formula  space group  method  result
Rb₂Hg₂PdBr₈  C2/m  r2SCAN+rVV10  C44 4.0 GPa; C55 9.3 GPa; C66 7.5 GPa; C15 5.1 GPa; C25 1.3 GPa; C35 0.4 GPa
FeIn₂TiO₆  P1  r2SCAN+U  C24 5.1 GPa; C25 -2.6 GPa; C26 -1.1 GPa; C34 2.0 GPa; C35 -8.1 GPa; C36 -3.0 GPa